DFT results

α-cristobalite SiO2(101) surface with 4.9 single silanol groups per nm², band of the Hf-Cl stretch of Cl bonded to Hf (mixed with the bend of OH bonded to C and Hf; one mode per cell) at the reacting site after the step O-HfCl3* + glycol → O-HfCl2(OCH2CH2OH)* + HCl (earlier: HfCl4 binds at O-H and loses Cl as HCl), cell area 1.6 nm²; rev-vdW-DF2 (remark: such values missed their lab check in r2SCAN+rVV10; the product may have lower forms; less sure, as it couples to atoms that were held); harmonic vibrational wavenumber ν̃ 348 cm-1